DFT results

LAK ΔSCF on r²SCAN geometries predicts that a Ga atom (neighbours O at 1.94, 1.95, 2.00 and 2.00 Å; H at 1.69 Å; nearest metal Zn at 2.91 Å; 1.69 Å from the defect) at an O vacancy holding two H (charge +2; as one H on metal and a hydroxyl; the missing O was bonded to 2 Ga and 1 Zn; nearest metals Ga at 1.9 Å, Ga at 1.9 Å, Zn at 2.6 Å, In at 3.6 Å and Ga at 3.8 Å) in amorphous InGaZnO4 with a low mass density of 5.24 g cm⁻³ (remark: not checked against measurements; a learned potential made the glass; without the cell's charged background, about 0.2 eV higher per unit of positive charge) has a XPS chemical shift ΔE_b of the Ga 2p level relative to its mean in the defect-free film of 0.48 eV.
PBEsol ΔSCF on r²SCAN geometries predicts that Ga on Al's site next to a vacancy of O in alpha-Al2O3 in R-3c (charge 0, atom: Ga with 4 O at 1.96 to 2.23 Å, part of the defect) (remark: such values missed their lab check, which had only other elements) has a Ga 2p XPS chemical shift vs. Ga on the Al site (q = 0) of -0.43 eV.
r²SCAN ΔSCF predicts that a Ga atom (neighbours O at 1.82, 1.83 and 1.90 Å; H at 1.59 Å; nearest metal Ga at 3.07 Å; 1.59 Å from the defect) at an O vacancy holding one H (charge -1; as H on metal; the missing O was bonded to 2 In and 1 Ga; nearest metals In at 1.9 Å, Ga at 2.1 Å, In at 2.3 Å, Zn at 2.7 Å and Zn at 3.2 Å) in In-Ga-Zn oxide (amorphous, 2:1:1 metal atomic ratio) (remark: not checked against measurements; a learned potential made the glass; it may ionize in a larger cell; metals trap two of the electrons, and in HSE06 such forms are almost never as stable as charge +1; without the cell's charged background, about 0.2 eV higher per unit of positive charge) has a XPS chemical shift ΔE_b of the Ga 2p level relative to its mean in the defect-free film of -0.30 eV.
LAK ΔSCF on r²SCAN geometries gives a Ga atom (with a share of the trapped electrons; neighbours O at 1.86, 1.93 and 1.95 Å; nearest metal In at 2.69 Å; 2.95 Å from the defect) at interstitial H (charge -1; as a hydroxyl; nearest metals In at 2.4 Å, In at 2.5 Å, In at 2.9 Å, Ga at 2.9 Å and Ga at 3.3 Å) in In-Ga-Zn oxide (amorphous, 3:1:1 metal atomic ratio) (remark: not checked against measurements; a learned potential made the glass; metals trap two of the electrons, and in HSE06 such forms are almost never as stable as charge +1; without the cell's charged background, about 0.2 eV higher per unit of positive charge) a XPS chemical shift ΔE_b of the Ga 2p level relative to its mean in the defect-free film of -0.28 eV.
HSE06 ΔSCF on r²SCAN geometries gives a Ga atom (neighbours O at 1.87, 1.89, 1.91, 1.97 and 2.07 Å; nearest metal Ga at 2.95 Å) in amorphous In-Ga-Zn oxide (In:Ga:Zn = 3:1:2) (defect-free, quenched sample 4) (remark: not checked against measurements; a learned potential made the glass) a XPS chemical shift ΔE_b of the Ga 2p level relative to its mean in the defect-free film of -0.30 eV.
HSE06 ΔSCF on r²SCAN geometries gives a Ga atom (neighbours O at 1.88, 1.88 and 1.90 Å; H at 1.53 Å; nearest metal Ga at 2.93 Å; 1.53 Å from the defect) at interstitial H (charge -1; as H on metal; nearest metals Ga at 1.5 Å, Ga at 2.8 Å, Ga at 3.1 Å, Ga at 3.3 Å and In at 3.4 Å) in non-crystalline In-Ga oxide of metal composition In:Ga = 1:5 (remark: not checked against measurements; a learned potential made the glass; usually not the lowest form at this charge; without the cell's charged background, about 0.2 eV higher per unit of positive charge) a XPS chemical shift ΔE_b of the Ga 2p level relative to its mean in the defect-free film of -0.68 eV.
PBEsol ΔSCF on HSE06 geometries gives a Ga atom (bonded to 3 N at 1.87 to 1.89 Å; 2.3 Å from the defect's centre; 1.0 Å into the GaN from the interface at the Ga face (0001) of GaN) at an O vacancy (charge +2; 1.2 Å into the amorphous SiO2 from the interface at the Ga face (0001) of GaN) in a stack of SiO2 on polar GaN surfaces (remark: atoms' shifts narrowly missed their lab check; one small model of the interface; atoms move off their sites) a Ga 2p core-level shift relative to the mean binding energy inside defect-free GaN of 1.59 eV, an initial-state component of the Ga 2p binding-energy shift, referenced to the average peak position inside the pristine GaN of 1.61 eV and a screening contribution to the Ga 2p core-level shift, referenced to the average inside the GaN without the defect of -0.02 eV.
HSE06 ΔSCF on r²SCAN geometries gives a Ga atom (with a share of the trapped electrons; neighbours O at 1.84, 1.91 and 1.95 Å; nearest metal In at 2.92 Å; 2.02 Å from the defect) at an O vacancy (charge 0; the missing O was bonded to 1 In and 2 Ga; nearest metals Ga at 2.0 Å, In at 2.1 Å, Ga at 2.3 Å, In at 2.4 Å and In at 3.2 Å) in non-crystalline In-Ga oxide of metal composition In:Ga = 2:1 (remark: not checked against measurements; a learned potential made the glass) a XPS chemical shift ΔE_b of the Ga 2p level relative to its mean in the defect-free film of -0.29 eV.